Computed values

Q: What does r2SCAN give for orthorhombic ZrNiSi (space group Pnma)?
A: The heat of formation is -0.94 eV per atom.

Q: What does r2SCAN give for monoclinic K₂Zn₃O₄ (space group C2/c)?
A: The bulk modulus K is 60 GPa.

Q: What does r2SCAN give for srilankite ZrTi₂O₆?
A: The mass per unit volume is 4.95 g/cc, the decomposition energy ΔEd (compound minus competing phases) is 0 meV per atom and the cohesive energy per atom is 7.03 eV per atom.
In experiments on it, the density is 4.77 g/cm³ (srilankite).

Q: What does vdW-DF3-opt2 give for PbSe2 (space group P-3m1)?
A: The V/N is 26.3 Å^3/atom.

Q: What does r2SCAN+U give for monoclinic Ni₂V₄O₉ (space group Cc)?
A: The computed band gap is 0.61 eV.

Q: What does G₀W₀@r2SCAN (with r2SCAN's spin-orbit coupling added) give for MgZn2O3 (space group Cmc21)?
A: The computed smallest direct gap from G0W0 with spin-orbit coupling is 4.13 eV and the computed energy of the minimum direct gap above Eg in G₀W₀ with SO coupling is 0.00 eV.

Q: What does r2SCAN give for hexagonal SrPd₆As₄(101̄0) surface (space group P6̄m2)?
A: The γ_surf is 0.75 J/m2.

Q: What does HSE06 give for monoclinic LaCO (space group C2/m)?
A: The minimum vertical separation between the two lowest conduction bands near the CBM (HSE06, up to 5 eV) is 0.81 eV.

Task: estimate the optB86b-vdW result for hexagonal Cu₆ZnGe (space group P6̄m2).
Answer: mass per unit volume 8.74 g/cc, decomposition energy ΔEd (compound minus competing phases) 3 meV per atom and D(EF) 0.31 per eV per atom

Task: estimate the r2SCAN result for Sr2Pb2GdCu3O8 (space group P4/mmm).
Answer: mass per unit volume 7.69 g/cc, decomposition energy ΔEd (compound minus competing phases) 11 meV per atom and cohesive energy per atom 4.88 eV per atom

Task: estimate the r2SCAN result for cubic Pd₃Ga₇ (space group Im3̄m).
Answer: rigidity modulus 48 GPa and E-modulus 125 GPa

Task: estimate the PBEsol result for tetragonal Ti₃O₄(100) surface (space group I4/mmm).
Answer: γ_surf 1.03 J/m2